Simulation summary

Al3RhNi (Cmcm); MACE-MPA-0 (machine-learned potential); ΔE_f -0.68 eV/atom
Hg2C2P3N (P21); LDA (remark: doubtful: it includes the strain energy of another functional's geometry); ΔE_f 0.55 eV/atom
InSc2La2N5 (R3m); rev-vdW-DF2 (remark: doubtful: it includes the strain energy of another functional's geometry); ΔE_f -1.29 eV/atom
Ag2Na4BrCl5 (Cmmm); PET-OMat-S+D3(BJ) (machine-learned potential); ΔE_f -1.56 eV/atom
CoPt2Mo (P4/mmm); LDA; ΔE_f -0.19 eV/atom
Ti2RuMoN4 (P-6m2); OFR2; ΔE_f -0.91 eV/atom
CdZnSr2Ba2 (Amm2); r2SCAN; ΔE_f -0.19 eV/atom
Ca2Au2AsP (P3m1); OFR2 (remark: doubtful); ΔE_f -0.92 eV/atom
Hf3Zn (P4/mmm); optPBE-vdW; ΔE_f -0.10 eV/atom
Si5Ge (I-4m2); PET-MAD-S 1.6 (machine-learned potential); ΔE_f 0.00 eV/atom
K3Rb2CsTeS2Se3 (P1); r2SCAN; ΔE_f -1.09 eV/atom
PbHgCu2S2Te2 (Fmm2); WC (remark: doubtful: it includes the strain energy of another functional's geometry); ΔE_f -0.12 eV/atom
Hg2Sn2Bi3As (C2); optB86b-vdW (remark: doubtful: it includes the strain energy of another functional's geometry); ΔE_f 0.12 eV/atom
chalcopyrite SnCdSb2; PBEsol; ΔE_f 0.01 eV/atom
CuCoRhTa (F-43m); PBEsol; ΔE_f -0.25 eV/atom
SrHfP2 (R-3m); r2SCAN; ΔE_f -1.40 eV/atom